DFT results

Compound; Symmetry; Case; Theory; Remark; Result
solid In(C4H10NO)(Me)2 (C4H10NO has SMILES CNCCC[O-]); -; molecular crystal, space group P21, 2 formula units per primitive cell, hypothetical packing copied from the Ga analogue; rev-vdW-DF2; "this method missed its lab check on differences between like compounds; melting and decomposition are ignored; this method overstates metal-organics' vapor pressures, on average over tenfold; the real compound may be bridged, and far less volatile; a very soft mode may overstate the entropy and pressure; this functional's sublimation energies depend on the pseudopotentials"; "log10 of the vapor pressure in Pa (25 °C) -3.7; log10 of the vapor pressure in Pa (100 °C) 0.4; log10 of the vapor pressure in Pa (150 °C) 2.3; log10 of the vapor pressure in Pa (200 °C) 3.8; sublimation temperature at a vapor pressure of 1 Torr 418 K"
gaseous AlMe(SiMe3); -; name: methyl(trimethylsilyl)aluminium; binary-encounter-Bethe (BEB) theory on Hartree-Fock orbitals with an ωB97M-V threshold; not checked against measurements; "total electron-impact ionization cross section at 50 eV 18.7 Å²; total electron-impact ionization cross section at 70 eV 19.1 Å²; total electron-impact ionization cross section at 100 eV 18.0 Å²; total electron-impact ionization cross section at 200 eV 13.6 Å²; total electron-impact ionization cross section at 500 eV 7.71 Å²; total electron-impact ionization cross section at 1000 eV 4.60 Å²"
a-InGaZnO4 cooled at a rate of 3 × 10¹² K/s; -; "Ga atom (bonded to 5 O; 3.75 Å from the defect) at an O vacancy (charge +2; the missing O was bonded to 3 In; nearest metals In at 1.9 Å, In at 2.3 Å, In at 2.3 Å, Ga at 3.0 Å and Ga at 3.5 Å)"; LAK on r2SCAN geometries; "such values missed their lab check; a learned potential made the glass"; quadrupole coupling C_Q of ⁷¹Ga 6.4 MHz
gaseous Rh(allyl)⁺; -; doublet, cation of: (allyl)rhodium; ωB97X-D3(BJ); -; zero-point energy 1.944 eV
CsCl-type HgCa; Pm-3m, No. 221; -; r2SCAN + Boltzmann transport with electron-phonon scattering; "this method missed its lab check on Hall coefficients for a constant mean free path; may not be converged"; "ordinary weak-field Hall coefficient at 295 K (negative if electron-like) 0.069 ×10⁻¹⁰ m³/C; phonon-limited Hall mobility at 295 K 0.66 cm²/(V s)"
Al-terminated D513 Ni2Al3(10-10) with a flat, clean surface; -; p(1×1) cell; PBEsol + Boltzmann transport; the same calculation in r2SCAN missed its lab check on pure metals; "diffuseness 1 - p of electron scattering (share of drift momentum lost, 0 if specular) 0.304; added resistivity times thickness per surface of a thick film (averaged over current directions) 8.66 μΩ cm nm; added resistivity times thickness per surface of a thick film (current along [1-210]) 3.71 μΩ cm nm; added resistivity times thickness per surface of a thick film (current along [0001]) 13.63 μΩ cm nm; diffuseness 1 - p of electron scattering (share of drift momentum lost, 0 if specular) (before relaxation) 0.239; added resistivity times thickness per surface of a thick film (if it were fully diffuse) 28.50 μΩ cm nm"
monoclinic ZrO2(001) with a bridging hydroxyl coverage of 7.5 OH/nm²; -; reaction O-H* + HfCl4 → O-HfCl3* + HCl (first ligand exchange), in-plane supercell area 1.07 nm²; r2SCAN+rVV10; the saddle covers only a later part of the step; "H-Cl distance at the transition state (a bond that the reaction forms) 1.44 Å; Hf-O distance at the transition state (a bond that the reaction forms) 2.03 Å; O-H distance at the transition state (a bond that the reaction breaks) 1.42 Å; Hf-Cl distance at the transition state (a bond that the reaction breaks) 3.45 Å; lower bound on the transition state's imaginary frequency 521 cm-1"
interfacial C in a coherent heterostructure of Cu(111) and two h-BN layers; -; solute coverage 1 atom per 0.66 nm², 1:1 coincidence cell, 0° rotation, BN strained 0.7% and 0.7%; r2SCAN+rVV10; "not checked against measurements; an idealized interface, with no sites tried inside the BN"; segregation energy from an interstitial site in bulk Cu (negative if bound) (most stable site) -0.27 eV
CuAl2; I4/mcm; Mn on Cu's site; DFT (PBEsol); "not checked against measurements; it's magnetic in only some functionals"; "formation energy relative to that of Mn's most stable site (extreme Cu-rich limit, where a native defect costs no energy) 0.15 eV; formation energy relative to that of Mn's most stable site (extreme Al-rich limit, where a native defect costs no energy) 0.00 eV; formation energy relative to that of Mn's most stable site (chemical potentials midway between their two extremes) 0.00 eV"
amorphous HfO2 surface with an OH density of 6.7 nm⁻²; -; "tetrakis(tert-butoxo)hafnium adsorbed on a full inhibitor layer of acetylacetone (enol) (bound by Hacac + OH* → C5H7O2* + H2O; 3.3 per nm²), in-plane cell area 1.19 nm²"; transition-state theory on r2SCAN+rVV10; "not checked against measurements; crowded by its periodic images; one patch of a glass that a learned potential made; with estimated vibrations"; "Arrhenius activation energy of molecular desorption (250 °C) 0.90 eV; log10 of the prefactor of molecular desorption in s⁻¹ (250 °C) 20.8; log10 of the rate constant of molecular desorption in s⁻¹ (150 °C) 10.1; log10 of the rate constant of molecular desorption in s⁻¹ (250 °C) 12.1"
tetragonal niobium arsenide (NbAs); I41md, No. 109; free-standing (001) nanofilm (thickness 1.77 nm), non-symmetric slab, 12 layers of atoms, niobium-terminated upper face decorated with ordered fluorine adatoms at an areal density of 8.3 nm⁻²; PBEsol on rescaled r2SCAN geometries; not checked against measurements; adsorption energy per F atom (against ½ F2, negative if bound, without zero-point energy) -4.55 eV
Cu(100), with half a layer of Cl in fourfold hollows (c(2×2)); -; "reaction SiMe3(NMe2) → C5H14NSi* + H* (by C-H scission, with the H going to the surface's Cl; SiMe3(NMe2) = (dimethylamino)trimethylsilane), 1.01 nm² cell, gas at 10 Pa"; transition-state theory on optB88-vdW//r2SCAN+rVV10; "r2SCAN+rVV10 missed its lab check on sticking probabilities; a by-product's leaving isn't counted; the product can fall back, so it assumes a further step that takes 1 s; with estimated vibrations"; "log10 of the net rate per site in s⁻¹, ignoring competing reactions (150 °C) -17.7; log10 of the net rate per site in s⁻¹, ignoring competing reactions (250 °C) -17.0; log10 of the net rate per site in s⁻¹, ignoring competing reactions (350 °C) -16.4; log10 of the net rate per site in s⁻¹, ignoring competing reactions (450 °C) -16.0"
reaction cyclo[C(CH2CH3)CH2CH2CH2CH]* → cyclo[C(CH2CH3)CH2CH2CHCH]* + H* on Ni/Si-terminated NiSi(010) (axes b < a < c); -; -; rev-vdW-DF2; this method missed its lab check; "activation barrier from the adsorbed reactant 1.26 eV; energy of the transition state relative to the gas-phase reactant -0.66 eV"
amorphous Si2N2O substrate exposing 1.7 NH2, 3.4 OH and 3.4 NH sites per square nanometer; -; MoF6 adsorbed, in-plane cell area 1.18 nm²; transition-state theory on r2SCAN+rVV10; "not checked against measurements; includes a surface proton's move; one patch of a glass that a learned potential made; the slab has a lower form"; "Arrhenius activation energy of molecular desorption (250 °C) 1.18 eV; log10 of the prefactor of molecular desorption in s⁻¹ (250 °C) 18.5; log10 of the rate constant of molecular desorption in s⁻¹ (150 °C) 4.4; log10 of the rate constant of molecular desorption in s⁻¹ (250 °C) 7.1; log10 of the rate constant of molecular desorption in s⁻¹ (350 °C) 9.0; log10 of the rate constant of molecular desorption in s⁻¹ (450 °C) 10.3"
non-crystalline In–Ga–Zn oxide with [In]:[Ga]:[Zn] = 5:1:3; -; In atom (bonded to 5 O at 2.09 to 2.18 Å), defect-free, melt-quenched sample 3; LAK on r2SCAN geometries; "such values missed their lab check, which had only other elements; a learned potential made the glass"; quadrupole coupling C_Q of ¹¹⁵In 251 MHz
bare W(110); -; "reaction C5H7O2* + H2O → Hacac + OH* at a full inhibitor layer of acetylacetone (enol) (bound by Hacac → C5H7O2* + ½ H2; 2.7 per nm²), 1.48 nm² cell"; RPBE//r2SCAN+rVV10; r2SCAN+rVV10 missed its lab check on layers' densities and losses; "activation barrier (from the adsorbed state) 0.58 eV; transition-state energy (relative to the separated reactants) 0.93 eV; reaction energy (from the separated reactants to the adsorbed products) 0.87 eV; reaction energy (from the separated reactants to the separated products) 0.26 eV; reaction energy (from the separated reactants to the separated products, with the surface annealed) -0.20 eV; desorption energy of the gaseous product -0.61 eV"
Ir_4 cluster on α-cristobalite SiO2(101) (2.4 OSiMe3/nm², 2.4 OH/nm²); -; unreacted adsorbed state; rev-vdW-DF2; "the same calculation in r2SCAN+rVV10 missed its lab check; may include a change of the surface itself; an atom lies within the surface; rests on an intact structure that is metastable against reacting with the surface; the flat form isn't level"; energy of the heaped or upright form less the flat-lying form 0.25 eV
non-crystalline In–Ga–Zn oxide with [In]:[Ga]:[Zn] = 2:3:1; -; "Ga atom (neighbours O at 1.87, 1.89 and 1.91 Å; nearest metal Ga at 3.12 Å; 1.83 Å from the defect) with the most spin in its sphere at an O vacancy (charge +1; the missing O was bonded to 2 In and 2 Ga; nearest metals Ga at 1.8 Å, Ga at 2.1 Å, In at 2.2 Å, In at 2.5 Å and Zn at 3.3 Å)"; r2SCAN meta-GGA; "a learned potential made the glass; this form is never the stable one in HSE06"; "net s spin on the atom (in its PAW sphere) 0.115 electrons; net p spin on the atom (in its PAW sphere) 0.087 electrons; net d spin on the atom (in its PAW sphere) 0.004 electrons"
cubic germanium (Ge); Fd-3m, No. 227; non-dissociated screw dislocation, b = 1/2⟨110⟩, ξ ∥ ⟨110⟩, most favourable core geometry identified, periodic array of dipoles with cores spaced 20 Å; dielectric-dependent r2SCAN hybrid on r2SCAN geometries; "not checked against measurements; the cell has little or no gap, so it may not be converged; a split core, whose energy depends on the cell; the lowest core is split in two, so its energy depends on the cell"; line energy (core and elastic parts) 0.763 eV/Å
α-Al2O3; R-3c; interstitial O, charge -1, spin 1/2, about C2 symmetry, nucleus: Al with 6 O at 1.84 to 2.06 Å, 1.84 Å from the atom with the most spin, mean of 2 alike; DD-PBE0 on HSE06 geometries; this charge is never the stable one; "quadrupole coupling eQVzz/h of ²⁷Al -8.19 MHz; net spin on the atom (in its Voronoi cell) -0.005 electrons"
gaseous MoH(CO)2; -; name: dicarbonylhydridomolybdenum; ωB97M-V//ωB97X-D3(BJ); "not checked against measurements; a ground state's spin is unsure"; "adiabatic ionization energy 7.27 eV; adiabatic electron affinity 1.52 eV; anion vertical detachment energy 2.52 eV"
Ir self-adatom on fcc Ir(331); -; unreconstructed surface, larger 180-site supercell; r2SCAN meta-GGA; "not checked against measurements; may include the magnetism of the slab's underside; uses lower magnetic states in which it wasn't relaxed"; formation energy (against the bulk) 0.82 eV
Al2O3/4H-SiC(0001) stack; -; "C atom (bonded to 3 Si at 1.82 to 1.85 Å and 1 Al at 2.33 Å; 0.0 Å from the defect's centre; 0.9 Å into the 4H-SiC from the interface at the C face (000-1) of 4H-SiC) at a C dangling bond (backed by three Si) (charge -1; 0.9 Å into the 4H-SiC from the interface at the C face (000-1) of 4H-SiC) in a stack"; PBEsol ΔSCF on HSE06 geometries; "atoms' shifts narrowly missed their lab check; one small model of the interface"; "core-level C 1s binding-energy shift (relative to the mean line inside the 4H-SiC without the defect) -1.13 eV; initial-state part of the C 1s shift (relative to the mean line inside the 4H-SiC without the defect) -1.09 eV; final-state (screening) part of the C 1s shift (relative to the mean line inside the 4H-SiC without the defect) -0.04 eV"
gas-phase reaction Al(CH3)3 + SiH3NHSiH3 → Al(N(SiH3)2)(CH3)2 + CH4; -; "second reactant: a molecular model of an imide bridge; surface modeled: silicon nitride"; transition-state theory with Eckart tunneling on ωB97M-V//ωB97X-D3(BJ); not checked against measurements; "log10 of the rate constant in cm³ molecule⁻¹ s⁻¹ (100 °C, high-pressure limit) -17.7; log10 of the rate constant in cm³ molecule⁻¹ s⁻¹ (200 °C, high-pressure limit) -17.2; log10 of the rate constant in cm³ molecule⁻¹ s⁻¹ (300 °C, high-pressure limit) -16.9; log10 of the rate constant in cm³ molecule⁻¹ s⁻¹ (400 °C, high-pressure limit) -16.5"